{"compound": "cubic zirconia(110) on a cubic magnesium sulfide (100) substrate, lattice match 2", "method": "r2SCAN+rVV10 with HSE06 band edges", "valence band offset ΔE_v (positive if lower in MgS) [eV]": -1.92, "conduction band offset ΔE_c (positive if lower in MgS) [eV]": -0.760}
{"compound": "cubic silicon(100) with a tetragonal calcium hydride chloride (001) overlayer, lattice match 2", "method": "r2SCAN+rVV10", "closest atomic contact across the interface [angstrom]": 2.42, "interface dipole (ID) [eV]": -0.471}